First-principles data

According to r²SCAN with semicore states, an O atom (bonded to 3 In and 1 Zn at 1.98 to 2.35 Å) in amorphous oxide of In and Zn in the atomic ratio 2:1 (pristine, quenched model 5) (remark: such values missed their lab check; a learned potential made the glass) has a ¹⁷O quadrupole coupling constant (C_Q) of 2.06 MHz.
At the HSE06 on r²SCAN geometries level, an O atom (bonded to 2 In and 1 Ga; 3.34 Å from the defect) at an O vacancy holding one H (charge +1; as H on metal; the missing O was bonded to 2 In and 1 Ga; nearest metals Ga at 1.8 Å, In at 2.2 Å, In at 2.3 Å, In at 3.6 Å and Ga at 3.7 Å) in amorphous In-Ga-Zn oxide (In:Ga:Zn = 3:2:1) (remark: such values missed their lab check; a learned potential made the glass) shows a ¹⁷O quadrupole coupling constant (C_Q) of -3.78 MHz.